DFT results

ωB97X-D3(BJ) predicts that the reactant complex of the gas-phase protolysis AlH(CH3)2 + PH3 → AlH(CH3)(PH2) + CH4 (singlet) has a H-C distance (bond that the reaction forms) of 3.90 Å and a H-C Mayer bond order (bond that the reaction forms) of 0.00.
r2SCAN gives an O atom (bonded to 3 Ga; 2.38 Å from the defect) at an O vacancy with one H 2.1 Å away (charge -1; as H on metal; the missing O was bonded to 3 Ga; the metals nearest to the vacant site are Ga at 1.4 Å, Ga at 1.6 Å, Ga at 2.2 Å, Ga at 3.2 Å and Ga at 3.6 Å) in amorphous Ga2O3 (remark: not checked against measurements; a learned potential made the glass; metals trap two of the electrons; without the cell's charged background, about 0.2 eV higher per unit of positive charge; with the core hole its sign may differ) an initial-state O 1s binding-energy shift (relative to its element's mean in the defect-free film) of -0.28 eV and an initial-state O 1s binding-energy shift (relative to the same atom without the defect) of -0.13 eV.
r2SCAN gives H at an O vacancy near the interface of SiO<sub>2</sub> with relaxed Si<sub>0.25</sub>Ge<sub>0.75</sub>(001) (z = 0.0 Å into amorphous SiO<sub>2</sub>, with z = 0 at interface 1) (remark: one site in one model; shallow levels aren't counted) a stable charge with the Fermi level at the VBM of Si0.25Ge0.75 of 1 e and a stable charge with the Fermi level at the CBM of Si0.25Ge0.75 of -1 e.
r2SCAN + T-matrix and Boltzmann transport predicts that a N<sub>i</sub> center in zinc oxide (ZnO) (charge state +1, 2 unpaired electrons, free-carrier scattering neglected, defect concentration 1 × 10²⁰ cm⁻³) (remark: this method missed its lab check on dopants that give free carriers; the defect's scattering is probably a little low; leaves out scattering by the defect's spin or reorientation; the longest shear waves are probably too slow; rough, as an atom is too loosely held to be harmonic) has a mean phonon-defect scattering rate from the force-constant change alone (0.5 THz) of 0.023 ns⁻¹ and a mean phonon-defect scattering rate from the force-constant change alone (1 THz) of 0.30 ns⁻¹.
ωB97X-D3(BJ) gives gaseous BH(tBu)2 (name: bis(tert-butyl)borane) a Hirshfeld charge on the B atom of 0.15 e, a Hirshfeld charge on the lone H on the central B of -0.07 e and a Hirshfeld charge on each tert-butyl ligand of -0.04 e.
r2SCAN gives cubic titanium nitride (TiN) [Fm-3m, cubic] ((111)[1-10] shear loading, all other σ<sub>ij</sub> = 0) (remark: past the first instability in r2SCAN) a distance between the Ti-N neighbours that the load stretches most (at 21% shear strain) of 2.329 Å, a distance between the Ti-N neighbours that the load stretches most (at 24.5% shear strain) of 2.384 Å and a distance between the Ti-N neighbours that the load stretches most (at 28% shear strain) of 2.444 Å.
ωB97M-V/C-PCM//B3LYP-D4 predicts that the Si–H bond-breaking reaction of Si(GeH<sub>3</sub>)<sub>3</sub>–H, a cluster model for SiGe, with NH<sub>2</sub>O⁻(aq) (3 added explicit waters, c(etchant) = 1 mol/L, along the associative path) (remark: this method missed its lab check) has a Gibbs energy of the reactant complex relative to the separated reactants (25 °C) of 41.6 kJ/mol, a Gibbs energy of the intermediate relative to the separated reactants (adduct, 25 °C) of -4.9 kJ/mol, a Gibbs energy of the second transition state relative to the separated reactants (Si-H breaks and H transfer, 25 °C) of 76.9 kJ/mol and a Gibbs energy of the product complex relative to the separated reactants (25 °C) of -59.2 kJ/mol.
ωB97M-V//PBE0-D3(BJ) predicts that the gas-phase reaction TaCl4(NHtBu) → TaCl4(NH2) + Me2C=CH2 (remark: not checked against measurements) has a Gibbs energy of reaction at 298 K and 1 bar of 8 kJ/mol and a Gibbs energy of reaction at 500 K and 1 bar of -30 kJ/mol.
r2SCAN predicts that C trapped at a vacancy in cubic silver (Ag) [Fm-3m, cubic] (vacancy creation plus C insertion beside 6 Ag, CH<sub>4</sub> dissociating to supply C and give off H<sub>2</sub>) (remark: not checked against measurements; a site further from the vacancy may bind it more) has a solution energy (without zero-point energy) of 6.21 eV and a solution energy (with zero-point energy) of 5.62 eV.
rev-vdW-DF2 predicts that *NH<sub>3</sub> → *NH<sub>2</sub> + *H on CH<sub>2</sub>CHCH<sub>2</sub>*-precovered Ir(111), 1.9 CH<sub>2</sub>CHCH<sub>2</sub>* nm⁻² (simulation cell of 1.03 nm² in the surface plane) has a N-H distance in the transition state (breaking bond) of 1.64 Å, a magnitude of the transition state's imaginary frequency (rigid slab) of 793 cm-1, a net Bader charge on the adsorbate in the transition state of -0.14 e and a zero-point correction to the forward barrier of -0.23 eV.
r2SCAN+rVV10 gives a bilayer of GaSe-type Ga2SeTe (Te-Ga-Ga-Se from the bottom) on SnSe2 in AbC BccB stacking (site letters run upward, cations lowercase and anions uppercase, layers constrained to equal in-plane lattice constants) (remark: not checked against measurements; rough, as the gap is nearly or fully closed) a calculated band gap of 0.0 eV.
PBEsol predicts that Fe at the fcc Cu Σ5 (310)[001] symmetric tilt GB (solute concentration at the boundary of 1 atom/0.81 nm²) (remark: only its sign in r2SCAN was checked against measurements) has a Rice-Wang change in the work of separation per solute atom (negative if embrittling) (solute at its most stable site on either fracture surface) of 0.00 eV.